Na2Be2AsP (C2/m) by vdW-DF3-opt1 → conduction-band effective mass 0.55 mₑ
Mo2BGe (P63/mmc) by r2SCAN → calculated Eg 0.00 eV
Mg2Zr2Li (I4/mmm) by r2SCAN → theoretical density 3.750 g/cm³, a 3.142 Å, average distance from the Li site to its 12 nearest neighbors 3.044 Å
Cd4Zn4S5Se3 (P3m1) by SCAN+rVV10 → conduction-band effective mass 0.14 mₑ
CsKIn2Pb2 (P4mm), +1.12% shear strain between [100] and [001] by MACE-MPA-0 (machine-learned potential) → energy difference ΔE with respect to the unstrained lattice 0.096 meV/atom, shearing stress 0.073 GPa
AgSeO3 (P21/m), on the lattice of AgTeO3 by HSE06 → lowest ω_opt(Γ) (< 0 if imaginary) -346.9 1/cm
RbLaF4 (P4/mmm) by RS-DDH → calculated smallest direct gap 11.29 eV
Sr2NiCuSb2 (P-6m2) by HISS → calculated Eg 0.00 eV
Rb2CAs2 (C2/m) by r2SCAN (remark: doubtful) → harmonic mean of the directional hole effective masses 1.497 mₑ
CsSiO6I (P312) by PBEsol+D3 → ΔEf -1.47 eV atom⁻¹
Cd2Si (Fm-3m) by vdW-DF-C09 → cell volume per atom 21.8 Å3/atom
KNa4CuO2Se (P4/mmm), -3% uniaxial strain along [001] by N12 → energy difference ΔE with respect to the unstrained lattice 5.455 meV/atom, axial stress under uniaxial loading (tensile positive) -2.951 GPa
YAgAs (P63/mmc), on the lattice of YPdAs by PBEsol → intrinsic resistivity at 300 K 52.0 μΩ·cm
CaCu2As2 (I4/mmm) by PET-OMat-S (machine-learned potential) → ΔEf -0.48 eV atom⁻¹
In3Ir2Ag (P4/mmm) by LAK → cell volume per atom 19.1 Å3/atom
Y3Pd2Zn (P4/mmm) by rVV10 → electronic DOS in a window of about ±0.2 eV centered on the Fermi energy 0.700 states/eV per atom